DFT results

We ran r2SCAN on r2SCAN+rVV10 geometries on reacted AlMe2(OiPr) (split into C4H10AlClO (with Cl from the slab, with no bond to the surface) and CH3 (on Ge)) on chlorine-passivated Si$_{0.5}$Ge$_{0.5}$(100)-2×1 surface (one Cl on each dimer atom) (adsorbed at an areal density of 0.82/nm²) (remark: one random arrangement of the alloy; other products may be lower) and found that its shift of the vacuum level by the adsorbate (relative to the adsorbate-free surface) is -0.21 eV.
We ran r2SCAN on r2SCAN+rVV10 geometries on intact adsorbed iPrOH on bare (110) face of In$_{0.5}$Ga$_{0.5}$As (adsorbed at an areal density of 0.69/nm²) (remark: the alloy is an ordered stand-in) and found that its shift of the vacuum level by the adsorbate (relative to the adsorbate-free surface) is -0.60 eV.
We ran r2SCAN on r2SCAN+rVV10 geometries on intact adsorbed Si(OEt)4 on dried amorphous SiO$_{2}$ surface with strained, exposed Si and a free OH density of 1.4 nm⁻² (adsorbed at an areal density of 0.69/nm²) (remark: one small patch, and a learned potential made the glass; the surface is metastable, as it has a lower form; at best metastable, as a reacted form is lower) and found that its shift of the vacuum level by the adsorbate (relative to the adsorbate-free surface) is -1.15 eV.
We ran r2SCAN on r2SCAN+rVV10 geometries on intact adsorbed SiH2I2 on bare AlN(10-10) (coverage 1.08 per nm²) (remark: at best metastable, as a reacted form is lower) and found that its shift of the vacuum level by the adsorbate (relative to the adsorbate-free surface) is 0.22 eV.
When the adsorbed product of the step O-H* + Ta(NMe2)5 → O-Ta(NMe2)4* + HNMe2 on hydroxylated ($\bar{1}$11) facet of m-HfO$_{2}$ bearing 2.3 terminal and 2.3 bridging OH groups plus 2.3 adsorbed H$_{2}$O per nm² (adsorbed at an areal density of 0.76/nm²) is calculated with r2SCAN on r2SCAN+rVV10 geometries (remark: the product may have lower forms), the shift of the vacuum level by the adsorbate (relative to the adsorbate-free surface) is -0.45 eV.
When intact adsorbed SiMe3(NHSiMe3) on hydroxylated α-Al$_{2}$O$_{3}$(0001) slab carrying 15.3 bridging OH groups per square nanometer of surface (adsorbed at an areal density of 0.73/nm²) is calculated with r2SCAN on r2SCAN+rVV10 geometries, the shift of the vacuum level by the adsorbate (relative to the adsorbate-free surface) is 0.25 eV.
We ran r2SCAN on r2SCAN+rVV10 geometries on reacted MoF6 (split into F5MoO (with O from the slab, on Zn) and F (on Zn)) on pristine wurtzite ZnO(10$\bar{1}$0) (adsorbed at an areal density of 0.75/nm²) (remark: other products may be lower) and found that its shift of the vacuum level by the adsorbate (relative to the adsorbate-free surface) is 0.64 eV.
When reacted EtSH (split into C2H5S (on Zr) and H (on O)) on clean m-ZrO$_{2}$(001) (adsorbed at an areal density of 0.93/nm²) is calculated with r2SCAN on r2SCAN+rVV10 geometries (remark: the surface is metastable, as it has a lower form; other products may be lower), the shift of the vacuum level by the adsorbate (relative to the adsorbate-free surface) is -0.30 eV.
We ran r2SCAN on r2SCAN+rVV10 geometries on reacted HBr (split into Br (on Ga) and H (on O)) on hydroxylated β-Ga2O3(010), with 5.8 terminal OH and 5.8 bridging OH per nm² (coverage 0.73 per nm²) (remark: other products may be lower) and found that its shift of the vacuum level by the adsorbate (relative to the adsorbate-free surface) is 0.36 eV.
We ran r2SCAN on r2SCAN+rVV10 geometries on reacted SiHCl3 (split into Cl2HSi (on N and Si) and Cl (on Si)) on bare β-Si3N4(0001) (coverage 0.67 per nm²) (remark: the surface is metastable, as it has a lower form; other products may be lower) and found that its shift of the vacuum level by the adsorbate (relative to the adsorbate-free surface) is -0.26 eV.
We ran r2SCAN on r2SCAN+rVV10 geometries on reacted RuO4 (split into O3Ru (on In and P) and O (on In and P)) on bare (110) face of InP (adsorbed at an areal density of 0.68/nm²) (remark: other products may be lower) and found that its shift of the vacuum level by the adsorbate (relative to the adsorbate-free surface) is 0.40 eV.
When reacted HF (split into F (on La) and H (on O)) on hydroxylated hexagonal La$_{2}$O$_{3}$(0001) surface at a coverage of 10.0 OH nm⁻² (adsorbed at an areal density of 0.83/nm²) is calculated with r2SCAN on r2SCAN+rVV10 geometries (remark: one of several forms of this termination; the surface is metastable, as it has a lower form; other products may be lower), the shift of the vacuum level by the adsorbate (relative to the adsorbate-free surface) is 0.39 eV.
When intact adsorbed O3 on hydroxylated anatase TiO2(001), with 4.7 terminal OH per nm² (coverage 0.78 per nm²) is calculated with r2SCAN on r2SCAN+rVV10 geometries (remark: the real surface's full reconstruction is left out), the shift of the vacuum level by the adsorbate (relative to the adsorbate-free surface) is -0.21 eV.
We ran r2SCAN on r2SCAN+rVV10 geometries on reacted SiH3(NiPr2) (split into C6H16FNSi (with F from the slab, with no bond to the surface) and H (on Si)) on F/Si(100)-(2×1) (1 ML, one F per dimer atom) (adsorbed at an areal density of 0.85/nm²) (remark: other products may be lower) and found that its shift of the vacuum level by the adsorbate (relative to the adsorbate-free surface) is -0.92 eV.
We ran r2SCAN on r2SCAN+rVV10 geometries on reacted CF2 (inserted into a surface Si-N bond) on a-Si$_{2}$N$_{2}$O terminated by NH$_{2}$ (1.7 nm⁻²), OH (3.4 nm⁻²) and NH (3.4 nm⁻²) (adsorbed at an areal density of 0.85/nm²) (remark: one small patch, and a learned potential made the glass; the surface is metastable, as it has a lower form; other products may be lower) and found that its shift of the vacuum level by the adsorbate (relative to the adsorbate-free surface) is 0.22 eV.
When intact adsorbed ZrCp(NMe2)3 on bare Ge(100) in the p(2×2) buckled-dimer reconstruction (adsorbed at an areal density of 0.78/nm²) is calculated with r2SCAN on r2SCAN+rVV10 geometries, the shift of the vacuum level by the adsorbate (relative to the adsorbate-free surface) is -1.95 eV.
When the adsorbed product of the step O-H* + Ti(OiPr)4 → O-Ti(OiPr)3* + iPrOH on bixbyite-phase In$_{2}$O$_{3}$(111) after hydroxylation, with 3.4 OH/nm² in bridging positions (adsorbed at an areal density of 0.56/nm²) is calculated with r2SCAN on r2SCAN+rVV10 geometries (remark: the product may have lower forms), the shift of the vacuum level by the adsorbate (relative to the adsorbate-free surface) is -0.30 eV.